First-principles data

According to r2SCAN meta-GGA, Ni3CoSi4 (space group #11) has a calculated energy band gap of 0.00 eV.
At the r2SCAN meta-GGA level, the (111) face of CoCu6O8 (space group #225) shows a hydrogen adsorption energy calculated with the r²SCAN functional of -1.55 eV, a ΔE_ads(CH3) at the r²SCAN level of -0.30 eV and a r²SCAN adsorption energy difference ΔE_H − ΔE_CH3 of -1.25 eV.
At the r2SCAN meta-GGA level, V2IrB2 (space group Pnnm) shows a formation energy per atom of -0.76 eV atom⁻¹.
At the r2SCAN meta-GGA level, the (01-12) face of AlPtO2 (space group #166) shows a work function Φ of 4.76 eV.
According to r2SCAN+rVV10, VLaSb3 (space group #57) has a rigidity modulus of 41 GPa and a tensile modulus of 103 GPa.
At the r2SCAN meta-GGA level, a neutral nitrogen vacancy (V_{N}) in Hf5C4N (space group #71) shows a net magnetic moment of the vacancy supercell relative to the pristine supercell of 0.00 Bohr magnetons.
At the RPBE level, the (100) face of monoclinic Bi2Pd shows a ΔE_C (RPBE) of 4.727 eV, a CH3 adsorption energy (RPBE) of 1.33 eV and a RPBE-calculated ΔE_ads(C) − ΔE_ads(CH3) of 3.39 eV.
According to r2SCAN+rVV10, the (10-11) face of Al2Zn3Te6 (space group #146) has a surface energy per unit area of 0.56 J/m^2.
According to r2SCAN meta-GGA, the (210) face of full-Heusler Co2ScGe has a work function Φ of 3.80 eV.
According to the study of doping limits (r2SCAN, against HSE06's band edges), Cu2HgSnSeS3 (space group Cm) has an n-type Fermi-level pinning position below the conduction band edge of -0.135 eV and a p-type doping limit above the VBM of 0.19 eV.
At the r2SCAN+rVV10 level, NdSI (space group #166) shows a rigidity modulus of 11 GPa and a tensile modulus of 29 GPa.
At the r2SCAN meta-GGA level, Sr3TeO4I2 (space group Amm2) shows a formation energy per atom of -2.33 eV atom⁻¹.
At the r2SCAN meta-GGA level, TiLuGe (space group #129) shows a formation energy per atom of -0.79 eV atom⁻¹.
According to r2SCAN+rVV10, Ca2Pd3Al (space group R-3m) has a formation energy per atom of -0.80 eV atom⁻¹.
At the an optimally tuned hybrid with spin-orbit coupling level, In2CuLiTe4 (space group #82) shows a calculated energy band gap of 1.55 eV.
At the r2SCAN meta-GGA level, TaZrN (space group #129) shows a formation energy per atom of -1.29 eV atom⁻¹.
At the r2SCAN+rVV10 level, In5As3Se3 (space group #8) shows a rigidity modulus of 20 GPa and a tensile modulus of 52 GPa.
At the a search for surface states (r2SCAN) level, Ag3PS4 (space group Pmn21) (remark: may differ on a face or cut of like energy) shows a calculated energy depth to which empty surface states extend into the bandgap of 0.00 eV, a calculated intrusion of filled surface bands into the bulk gap of 0.01 eV and a calculated part of the energy gap E_g taken up by surface states of 0.01 eV.
According to r2SCAN meta-GGA, Mg2Pd5Cu (space group P4/mmm) has a formation energy per atom of -0.46 eV atom⁻¹.
According to r2SCAN meta-GGA, Nb6Mn3O11 (space group #164) has a density of 6.13 g/cm^3, an energy relative to competing phases of -37 meV atom⁻¹ and a cohesive energy E_c of 6.35 eV atom⁻¹.
According to r2SCAN meta-GGA, interstitial F in Cu7Ag (space group Pmmm) has a F–host binding energy for a single guest atom of 0.86 eV, an effective volume of one added fluorine atom of 15.6 Å^3 and a ΔM_tot of the cell on adding one F atom of 0.00 Bohr magnetons.
According to r2SCAN meta-GGA, an interstitial hydrogen atom (H_{i}) in Ta3Hf2Si4 (space group #14) has a H–host binding energy for a single guest atom of -0.44 eV, an effective volume of one added hydrogen atom of 1.4 Å^3 and a ΔM_tot of the cell on adding one H atom of 0.00 Bohr magnetons.
At the r2SCAN meta-GGA level, RuLa2Ba (space group #166) shows a K_0 of 21 GPa.
According to r2SCAN+rVV10, an interstitial sodium atom (Na_{i}) in ordered Mg0.5Cd0.5Te0.25Se0.75 (space group #5) (remark: may include the filling of a band) has a Na–host binding energy for a single guest atom of -0.43 eV and a single-Na insertion potential of -0.43 V.